Simulation summary

Calculations on the reaction Si(OH)(OtBu)3 → Si(OH)(OtBu)2* + OtBu* (Si(OH)(OtBu)3 = tris(tert-butoxy)(hydroxy)silane) at a full inhibitor layer of (dimethylamino)trimethylsilane (bound by SiMe3(NMe2) → SiC5H14N* + ½ H2; 2.0 per nm²) on W (110), bare (slab cell with a surface area of 1.48 nm²) with optB88-vdW//r2SCAN+rVV10 (remark: not checked against measurements; from a constrained structure, not a true saddle; the inhibitors move aside, over an unknown barrier) yield an apparent activation energy relative to the separated reactants of 6.05 eV, a transition-state energy relative to the adsorbed state of 7.17 eV and an increase in TS energy caused by the inhibitor, relative to the uninhibited surface, each at its best site of 7.60 eV.
Calculations on the reaction MoCl5 → MoCl4* + Cl* at a full inhibitor layer of aniline (bound by aniline → C6H6N* + ½ H2; 3.9 per nm²) on Cu (100), bare (slab cell with a surface area of 1.01 nm²) with optB88-vdW//r2SCAN+rVV10 (remark: not checked against measurements; the inhibitors move aside, over an unknown barrier; the top may be a constrained point on the way into the layer) yield an apparent activation energy relative to the separated reactants of 0.32 eV and an increase in TS energy caused by the inhibitor, relative to the uninhibited surface, each at its best site of 3.33 eV.
Calculations on the reaction O-H* + MoO2Cl2 → O-MoO2Cl* + HCl at a full inhibitor layer of aniline (bound by aniline + NH2* → C6H6N* + NH3; 3.8 per nm²), less one molecule per cell, on aminated monoclinic HfO2(001), with 3.8 bridging NH2 and 3.8 bridging OH per nm² (1.06 nm² cell) with HSE06-D3(BJ)//r2SCAN+rVV10 (remark: not checked against measurements; from a constrained structure, not a true saddle; the slab has a lower form; the true top may be higher) yield an apparent activation energy relative to the separated reactants of -0.16 eV, a transition-state energy relative to the adsorbed state of 1.51 eV and an increase in TS energy caused by the inhibitor, relative to the uninhibited surface, each at its best site of 0.64 eV.
Calculations on the reaction Co(CO)2* + H2 → CoH(CO)2* + H* (with that H on an atom that held the fragment) on methylated amorphous SiO2 (a model of SiOCH), with 2.8 Si-CH3 and 1.4 OH per nm², carrying the product of O-H* + CoCp(CO)2 → O-Co(CO)2* + CpH (1.45 nm² cell) with HSE06-D3(BJ)//r2SCAN+rVV10 (remark: not checked against measurements; a structure isn't fully relaxed; one patch of a glass that a learned potential made; the slab may have a lower form) yield an apparent activation energy relative to the separated reactants of 0.24 eV and a reaction energy with the products still adsorbed, referenced to the separated reactants of -0.20 eV.
With optB88-vdW//r2SCAN+rVV10, we obtain for the reaction RuCpEt(CO)2 → Ru(C5H5)(CO)2* + Et* (RuCpEt(CO)2 = dicarbonyl(cyclopentadienyl)(ethyl)ruthenium) at a full inhibitor layer of bis(dimethylamino)dimethylsilane (bound by SiMe2(NMe2)2 → SiC4H12N* + C2H6N*; 1.1 per nm²), less one molecule per cell, on TiN(100) (clean surface) (slab cell with a surface area of 1.78 nm²) (remark: not checked against measurements; its electronic state is in doubt) an apparent activation energy relative to the separated reactants of -0.35 eV, a transition-state energy relative to the adsorbed state of 0.73 eV and an increase in TS energy caused by the inhibitor, relative to the uninhibited surface, each at its best site of -0.06 eV.
Calculations on the reaction [C6H6N]* + HfCp2Me2 → Me* + [C6H6N]Hf(C5H5)2Me* (HfCp2Me2 = bis(cyclopentadienyl)dimethylhafnium) at a full inhibitor layer of aniline (bound by aniline → C6H6N* + ½ H2; 1.9 per nm²) on Ru (0001), bare (slab cell with a surface area of 1.57 nm²) with optB88-vdW//r2SCAN+rVV10 (remark: not checked against measurements; from a constrained structure, not a true saddle) yield an apparent activation energy relative to the separated reactants of -0.60 eV and a transition-state energy relative to the adsorbed state of 0.33 eV.